Simulation summary

* Sr<sub>2</sub>Pd<sub>4</sub>SnSb<sub>3</sub> (P-4m2, tetragonal), neutral antimony monovacancy (VSb) (4-fold site), 30-atom host supercell: r²SCAN mean outward shift of the defect site's first shell of neighbours 0.070 Å, largest shift of a host atom 0.120 Å
* In2Ga3Sb5 (I-4m2), neutral Ga vacancy (site 2 of 2), 30-atom cell: r²SCAN mean outward shift of the defect site's first shell of neighbours -0.246 Å, largest shift of a host atom 0.278 Å
* TiWSi (Pnma, orthorhombic), neutral titanium monovacancy (VTi), 24-atom host supercell: r²SCAN mean outward shift of the defect site's first shell of neighbours -0.023 Å, largest shift of a host atom 0.142 Å
* Sr<sub>2</sub>Cu<sub>4</sub>Ga<sub>3</sub>Sn (P-4m2, tetragonal), neutral copper monovacancy (VCu) (site 3 of 3), 30-atom host supercell: r²SCAN mean outward shift of the defect site's first shell of neighbours 0.033 Å, largest shift of a host atom 0.307 Å